First-principles data

Compound & Symmetry & Functional & Remark & Result \\
\hline
TiS & P-6m2 & DFT (r2SCAN) & doubtful & density of states N(E) averaged over approximately E$_{F}$ ± 0.2 eV 0.152 states/eV per atom \\
Nb$_{4}$CN$_{3}$ & P-3m1, No. 164 & DFT (PBEsol) & - & formation enthalpy -1.08 eV per atom \\